Compound, Symmetry, Functional, MLIP-predicted lowest ω_opt(Γ) (< 0 if imaginary) [cm⁻¹], Highest zone-centre mode wavenumber from an ML force field neglecting LO/TO splitting [cm⁻¹], MLIP-predicted frequency of the softest cell-doubling mode (negative for an unstable mode) [cm⁻¹], "Largest imaginary phonon frequency from a machine-learning potential (given as negative, 0 if none) [cm⁻¹]", MLIP maximum phonon frequency [cm⁻¹], Average vibrational frequency calculated with a machine-learned force field [cm⁻¹]
MnF3, C2/m, "PET-OMat, harmonic (on a structure that the potential relaxed and DFT didn't)", 82, 658, 52, 0, 690, 275
HfTaSe, P4/nmm, "PET-MAD, harmonic (on a structure that the potential relaxed and DFT didn't)", 48, 185, 12, 0, 189, 122